Q: What does r²SCAN molecular dynamics give for the recoil ejection of Cl from the surface of initially bare Si(100), with buckled dimers (p(2×2)), then modified (added Cl: 3.4 per nm²) (kick along the outward normal to the Cl atom, which has 1 Cl-Si bond to the surface and is outermost, 1.18 nm² cell at 0 K) (remark: not checked against measurements)?
A: The estimated asymptotic outward kinetic energy of Cl for an initial recoil energy of 5.085 eV is 0.04 eV and the estimated asymptotic outward kinetic energy of Cl for an initial recoil energy of 5.998 eV is 1.29 eV.